Calculated properties

cubic BN (space group F-43m), C-Be pair (CN–BeB), charge -1, spin 1/2, about C3v symmetry, nucleus: B with 1 C at 1.55 Å and 3 N at 1.57 to 1.59 Å, 1.55 Å from the atom with the most spin, mean of 3 alike by r2SCAN on HSE06 geometries (remark: in a test radical the isotropic part was over 25% off the all-electron value) => isotropic ¹¹B hyperfine coupling a -17.4 MHz, axial ¹¹B hyperfine coupling b (A∥ = a + 2b) 2.99 MHz
3C-SiC (space group F-43m), B-B pair (BC–BC), 3C polytype, charge +1, spin 1/2, about Cs symmetry, nucleus: B with 4 Si at 1.94 to 2.14 Å, part of the defect and with the most spin, mean of 2 alike by HSE (remark: probably depends on the cell's size; in a test radical the isotropic part was over 25% off the all-electron value) => isotropic ¹¹B hyperfine coupling a 7.70 MHz, axial ¹¹B hyperfine coupling b (A∥ = a + 2b) 9.84 MHz
AlN, N-B pair (N_i–B_Al), charge 0, spin 1/2, about Cs symmetry, nucleus: B with 4 N at 1.51 to 1.64 Å, part of the defect, 1.51 Å from the atom with the most spin by PBEsol on HSE06 geometries => isotropic ¹¹B hyperfine coupling a -13.8 MHz, axial ¹¹B hyperfine coupling b (A∥ = a + 2b) 2.30 MHz, quadrupole coupling eQVzz/h of ¹¹B -0.50 MHz, net spin on the atom (in its Voronoi cell) 0.002 electrons